According to r²SCAN, the Al3Rh2NiZr2Hf(011) surface (Amm2) (top layer Rh, then Hf and, on the other side, top layer Al, then ZrNiAl, Al, Rh and Zr) has a mean surface excess energy per unit area of 2.09 J/m2 and a mean surface stress (f_xx + f_yy)/2 (tension positive) of 0.6 N/m.
According to r²SCAN, the Ga2Cu2SeS3(11-1) surface (C2) (top layer CuGaSeS, then GaS2 and, on the other side, top layer Cu, then GaS2) has a mean surface excess energy per unit area of 0.51 J/m2 and a mean surface stress (f_xx + f_yy)/2 (tension positive) of 0.4 N/m.
According to r2SCAN+rVV10, the InAgSe2(0001) surface (P3m1) (top layer Ag, then Se and, on the other side, top layer Se, then In) has a mean surface excess energy per unit area of 0.25 J/m2 and a mean surface stress (f_xx + f_yy)/2 (tension positive) of -0.4 N/m.
According to r²SCAN, the Ir5La(11-20) surface (P6/mmm) (top layer LaIr3, then 2 Ir and, on the other side, top layer 2 Ir, then LaIr3) has a mean surface excess energy per unit area of 2.05 J/m2 and a mean surface stress (f_xx + f_yy)/2 (tension positive) of 1.0 N/m.
At the r²SCAN level, the SnZrCa2O6(0001) surface (R3) (top layer half a plane of Sn, then 3 O and, on the other side, top layer half a plane of Sn, then Ca) shows a mean surface excess energy per unit area of 2.01 J/m2 and a mean surface stress (f_xx + f_yy)/2 (tension positive) of -0.9 N/m.
According to r2SCAN+rVV10, the (0001) surface of HgSnSe (P3m1) (ending in Hg over Sn and, on the other side, ending in Se over Sn) has a mean surface excess energy per unit area of 0.48 J/m2 and a mean surface stress (f_xx + f_yy)/2 (tension positive) of 1.4 N/m.
At the r²SCAN level, the (20-1) surface of Sr2Ag3Au (Cm) (ending in SrAg over Au and, on the other side, ending in SrAg over Ag) shows a mean surface excess energy per unit area of 0.63 J/m2 and a mean surface stress (f_xx + f_yy)/2 (tension positive) of 0.4 N/m.
According to r²SCAN, the InMg2CuS4(110) surface (I-42m) (top layer CuInS2, then S and, on the other side, top layer S, then 2 Mg) has a mean surface excess energy per unit area of 0.60 J/m2, a filled surface-state level above E_v of 0.11 eV and a mean surface stress (f_xx + f_yy)/2 (tension positive) of 0.0 N/m.
According to r²SCAN, the Sn3CuCa(001) surface (Cmmm) (top layer CaSn, then CuSn2 and, on the other side, top layer CuSn2, then CaSn) has a mean surface excess energy per unit area of 0.69 J/m2 and a mean surface stress (f_xx + f_yy)/2 (tension positive) of 0.9 N/m.
According to r²SCAN, the Rh4LaSr(111) surface (F-43m) (top layer Sr, then 3 Rh and, on the other side, top layer Rh, then La) has a mean surface excess energy per unit area of 1.37 J/m2 and a mean surface stress (f_xx + f_yy)/2 (tension positive) of 3.3 N/m.
According to r²SCAN, the Ru2Ba3O7(103) surface (I4/mmm) (top layer O, then Ba and RuO and, on the other side, top layer O, then RuO) has a mean surface excess energy per unit area of 1.24 J/m2 and a mean surface stress (f_xx + f_yy)/2 (tension positive) of 0.4 N/m.
At the r²SCAN level, the (10-11) surface of La3Pt4 (R-3) (ending in Pt over La) shows a mean surface excess energy per unit area of 1.16 J/m2 and a mean surface stress (f_xx + f_yy)/2 (tension positive) of 1.1 N/m.